Computed values

ordered Ga0.625Al0.375Te0.375Se0.625 [P3m1], under 0.5 GPa pressure; LDA; atomic volume: 25.2 Å³ per atom
27H-SiC [P3m1], +0.5% biaxial strain in the (0001) plane; PBEsol; calculated minimum direct band gap: 2.960 eV [experimental value: unstrained SiC (cubic, F-43m): smallest direct gap 6.0 eV (300 K)]